{"compound": "freestanding ZrO2 membrane with (001) faces and 6 cation layers, derived from the polar oIII polymorph (Pca2_1)", "system": "[001] polar axis, two-sided HF adsorption, 1 per side per 27 Å² cell, sides defined by the as-cut polarization", "method": "r2SCAN+rVV10", "remark": "not checked against measurements", "bulk energy difference ΔE, parent phase minus monoclinic (P21/c) phase [meV per cation]": 34.8}
{"compound": "a free-standing (001) film of 4 cation layers cut from tetragonal (P42/nmc) Hf0.5Zr0.5O2", "system": "indexed on a 3.6 × 3.6 × 5.2 Å cell, Hf and Zr in alternate planes, with 2 H2O taken up on each face per 26 Å² cell", "method": "one-shot HSE06 on r2SCAN+rVV10 orbitals and geometries", "remark": "not checked against measurements", "bulk energy difference ΔE, parent phase minus monoclinic (P21/c) phase [meV per cation]": 125.5}